Calculated properties

When neutral antisite Mo on the Nb sublattice (MoNb) in MoNbN₂ [P6̄m2] (48-atom simulation cell) is calculated with DFT-r2SCAN, the average outward movement of the atoms coordinating the defect site is -0.026 Å and the max. displacement of host atoms is 0.027 Å.
We ran DFT-PBE on a neutral Ge vacancy (VGe) (next to 4 Ge) in ordered Si₀.₅Ge₀.₅ [P6̄m2] (32-atom simulation cell) and found that its average outward movement of the atoms coordinating the defect site is -0.199 Å and its max. displacement of host atoms is 0.435 Å.
We ran DFT-PBEsol on a neutral Al vacancy (VAl) (14-fold site) in Al₃CoRu₂ [Cmmm] (24-atom simulation cell) and found that its average outward movement of the atoms coordinating the defect site is -0.027 Å and its max. displacement of host atoms is 0.116 Å.
We ran DFT-r2SCAN on a neutral Si vacancy (VSi) in LiNbO3-type magnesium metasilicate (40-atom simulation cell) and found that its average outward movement of the atoms coordinating the defect site is 0.218 Å and its max. displacement of host atoms is 0.337 Å.
When a neutral Pt vacancy (VPt) (5-fold site) in Pt₂MoSi₃ [Pmc2₁] (24-atom simulation cell) is calculated with DFT-r2SCAN, the average outward movement of the atoms coordinating the defect site is -0.077 Å and the max. displacement of host atoms is 0.190 Å.
We ran DFT (LDA) on a neutral As-on-Sb antisite (site 1 of 2) in Ga3AsSb2 [P3m1] (under +3% of biaxial strain in the (0001) plane ({111} on the underlying cubic axes), 24-atom cell) and found that its average outward movement of the atoms coordinating the defect site is -0.120 Å and its max. displacement of host atoms is 0.153 Å.
When a neutral Na vacancy (VNa) (site 2 of 4) in CuAuNa₆O₄ [Cmmm] (48-atom simulation cell) is calculated with DFT-PBE, the average outward movement of the atoms coordinating the defect site is 0.137 Å and the max. displacement of host atoms is 0.467 Å.
We ran PBE+D3(BJ) on a neutral Se vacancy (VSe) (site 5 of 7) in ordered MoSe₁.₇₅Te₀.₂₅ [Pm] (24-atom simulation cell) and found that its average outward movement of the atoms coordinating the defect site is -0.043 Å and its max. displacement of host atoms is 0.051 Å.